Simulation summary

We ran MS-PBEl on Ta substituting for Sc in BaSc2S3 (P-3m1) (1 in 8) and found that its N(E) within ~0.4 eV of E_F is 0.415 states/eV per atom.
We ran r²SCAN+SOC on cubic Ba2GaSn6 (Fm-3m) and found that its N(E) within ~0.4 eV of E_F is 0.456 states/eV per atom.